Calculated properties

crystal; space group; case; functional; remark; result
C12H16Br2N2Na2O7S2; C2; CB electrons; HSE06 + SOC; The electrons are so heavy that they may hop rather than move in bands, which the calculation assumes; "maximum PF/τ at 600 K 9.7 ×10¹⁰ W/(m K² s); maximum PF/τ at 900 K 9.1 ×10¹⁰ W/(m K² s)"
ML Bi2Se3/MoSi2(110) interface; -; -; r2SCAN+rVV10 with HSE06 band edges; "the sheet didn't stay whole; this method failed a lab check: a barrier's change between two contacts, against spectra"; n-type barrier height -0.879 eV
Ag3(CO3)2; P-1; -; r2SCAN+rVV10 shifted to the HSE06 gap; -; "long-wavelength refractive index 2.77; ε∞ 8.76; refractive index n (λ = 589 nm) 1.58; birefringence Δn at long wavelengths 2.406; birefringence (λ = 589 nm) 1.569; direct absorption edge (α = 1 μm⁻¹) 1.12 eV"
MnNi2Au; I4/mmm; -; r2SCAN + SOC; -; MAE 0.19 meV per magnetic atom
Rb2KHg3F12; P-1; -; r2SCAN; -; "density of states effective mass for electrons 6.6 m₀; Nc at 300 K 4.2e+20 cm⁻³; gap to the next-higher conduction band in the same spin channel 0.62 eV; separation between the spin-up and spin-down conduction band minima 0.47 eV; effective mass (holes) 15 m₀; valence-band density-of-states effective mass 9.4 m₀"
Mg8Pd2Pt; C2/m; -; r2SCAN; -; "main component Vzz of the EFG tensor at Pt -7.10 ×10²¹ V/m²; electric field gradient asymmetry η at the platinum nucleus 0.33"
RbFe2Br8; C2/m; -; r2SCAN; -; "antiferromagnetic-to-paramagnetic transition temperature 77 K; Weiss constant θ 79 K"
VFePd14; P4/mmm; -; r2SCAN; -; "energy above hull (E_hull) 17 meV/atom; cohesive energy Ec 4.30 eV atom⁻¹; total density of states (TDOS) at EF 0.91 per eV per atom; band value of the electronic specific heat coefficient 34.2 mJ/(mol K²); volumetric mass density 11.28 g/cc"
Rb2CuV2O4(PO4)2; P21/c; -; r2SCAN; -; "one-dimensional rms displacement of Rb atoms at 298 K 0.149 Å; one-dimensional rms displacement of Cu atoms at 298 K 0.092 Å; one-dimensional rms displacement of V atoms at 298 K 0.093 Å; one-dimensional rms displacement of P atoms at 298 K 0.084 Å; one-dimensional rms displacement of O atoms at 298 K 0.122 Å"
cubic InAs; F-43m; arsenic on the indium site; DD-RSH-CAM; further charges may be stable; "ZPL energy for hole capture by the +1 charge state 0.32 eV; lattice reorganization energy λ (h⁺ capture, initial q = +1) 0.22 eV; average phonon energy ⟨ħω⟩ for hole trapping at a defect of charge +1 21 meV; lower limit on the Huang–Rhys factor for hole capture by a center of charge +1 10.8; classical hole capture barrier from the configuration coordinate diagram (initial charge +1) 0.01 eV"
Na4Ce3PaSe8; R-3m; -; r2SCAN+rVV10; -; "mean Bader effective charge QB of Na 0.86 e; mean Bader effective charge QB of Ce 1.76 e; mean Bader effective charge QB of Pa 2.01 e; mean Bader effective charge QB of Se -1.34 e"
Nb2NiSe2S4; C2/m; electrons; r2SCAN + SOC; The undoped crystal's own electrons and holes change the coefficient by 10 μV/K or more up to 10²¹ per cm³ at 300 K, up to 10²¹ at 600 K and up to 10²¹ at 900 K, and the second set's often at heavier doping and lower temperature too. Those values hang on the overlap, and on giving electrons and holes the same relaxation time. r2SCAN can close a real gap. HSE06 gives these bands no gap; "Seebeck coefficient at 300 K and a carrier concentration of 1e+19 cm⁻³ -4 uV/K; Seebeck coefficient at 300 K and a carrier concentration of 1e+21 cm⁻³ -1 uV/K"